Y3Al2 (space group #136), (100)-oriented surface, film 16.5 angstroms in thickness by SevenNet-0 (machine-learned potential) -> surface energy 0.91 J/m^2
CuGaAsCl (space group Cc), (010) surface, 3.9 Å film by PBE -> surface energy 0.15 J/m^2
CdIn2 (space group #12), (001)-oriented surface, film 15.2 angstroms in thickness by PBE (remark: doubtful: it includes the strain energy of another functional's geometry) -> surface energy 0.24 J/m^2
Tl2TiF6 (space group #164), (11-20)-oriented surface, film 11.8 angstroms in thickness by PBEsol -> surface energy 0.16 J/m^2
TiTaRe2 (space group Fm-3m), (110) surface, 4.5 Å film by PBE -> surface energy 2.90 J/m^2
RuWO5 (space group #38), (010)-oriented surface, film 3.9 angstroms in thickness by PBEsol -> surface energy 0.60 J/m^2
Sc2InAlN4 (space group #12), (010)-oriented surface, film 6.4 angstroms in thickness by PBE -> surface energy 1.92 J/m^2
wurtzite gallium(III) arsenide, (11-20)-oriented surface, film 10.0 angstroms in thickness by MACE-MPA-0 (machine-learned potential) -> surface energy 0.52 J/m^2; vs experimental value: GaAs (F-43m): surface energy = 0.76 J/m² ((110) face, fracture surface energy)
molybdenum mononitride (space group #139), (110)-oriented surface, film 8.0 angstroms in thickness by PET-MAD-S 1.6 (machine-learned potential) -> surface energy 2.05 J/m^2
trigonal barium disilicide (space group #164), (11-20)-oriented surface, film 4.0 angstroms in thickness by RPBE+D3 (remark: doubtful: it includes the strain energy of another functional's geometry) -> surface energy 0.64 J/m^2
HfTiN (space group #65), (010)-oriented surface, film 3.7 angstroms in thickness by PBEsol -> surface energy 2.72 J/m^2
VGe2Sb (space group #160), (11-20)-oriented surface, film 3.6 angstroms in thickness by PBEsol -> surface energy 0.84 J/m^2
Mo2Cr (space group #139), (110)-oriented surface, film 4.3 angstroms in thickness by r2SCAN (remark: doubtful: it includes the strain energy of another functional's geometry) -> surface energy 2.88 J/m^2
lautite (CuAsS) (space group Pnma), (001) surface, 8.2 Å film by PBEsol -> surface energy 1.16 J/m^2
orthorhombic PtSi (space group Pnma), (010) surface, 3.6 Å film by PBE+rVV10L (remark: doubtful: it includes the strain energy of another functional's geometry) -> surface energy 1.36 J/m^2
Ni3Pd (space group #59), (100)-oriented surface, film 8.4 angstroms in thickness by MEAM (force field) -> surface energy 1.49 J/m^2
TiPdSi (space group #216), (110)-oriented surface, film 8.2 angstroms in thickness by WC (remark: doubtful: it includes the strain energy of another functional's geometry) -> surface energy 2.30 J/m^2
GaAlNP (space group #160), (11-20)-oriented surface, film 5.2 angstroms in thickness by PBE+D4 (remark: doubtful: it includes the strain energy of another functional's geometry) -> surface energy 0.98 J/m^2
TaNb2P3 (space group #9), (010)-oriented surface, film 14.1 angstroms in thickness by WC (remark: doubtful: it includes the strain energy of another functional's geometry) -> surface energy 2.66 J/m^2
OsSbSe (space group P21/c), (010) surface, 9.5 Å film by PET-OMat-S (machine-learned potential) -> surface energy 0.96 J/m^2
TaNbAsP (space group #44), (100)-oriented surface, film 10.2 angstroms in thickness by LDA (remark: doubtful: it includes the strain energy of another functional's geometry) -> surface energy 2.77 J/m^2
InGa2Al2As5 (space group #160), (11-20)-oriented surface, film 6.2 angstroms in thickness by r2SCAN (remark: doubtful: it includes the strain energy of another functional's geometry) -> surface energy 0.75 J/m^2
Al2CS (space group #166), (11-20)-oriented surface, film 8.0 angstroms in thickness by PBE -> surface energy 1.49 J/m^2
WMo2AlN4 (space group #8), (010)-oriented surface, film 6.2 angstroms in thickness by PBE -> surface energy 1.10 J/m^2